| compound | symmetry | case | method | result |
|---|---|---|---|---|
| orthorhombic ZrSrO3 | Pnma, No. 62 | -1.5% [010] uniaxial strain | rev-vdW-DF2 | energy relative to the unstrained cell 2.618 meV/atom; uniaxial stress, positive in tension -3.495 GPa |
| Cd4S2SeTe | R3m | -2% biaxial strain in the (0001) plane | Stillinger-Weber (force field) | energy relative to the unstrained cell 7.745 meV/atom; mean in-plane stress, positive in tension -2.363 GPa |